Calculated properties

Ca2LaInSi (space group I4mm); DFT-HSE06; density of states within about 0.2 eV of the Fermi level 0.717 states/eV per atom
Cd3SnMgSe5 (space group R3m); DFT-PBEsol; volume 23 Å³/atom
Cu2TiN2 (space group P-3m1); SevenNet-0 (machine-learned potential); shear modulus (Hill average) 50.78 GPa; Young's modulus (Hill average) 137.3 GPa; elastic constant C11 262.2 GPa; elastic constant C12 147.7 GPa; elastic constant C13 110.2 GPa; elastic constant C33 178.4 GPa
Cu2InBTe4 (space group I-4); DFT-PBEsol; hole mass (harmonic mean over directions) 0.154 m_e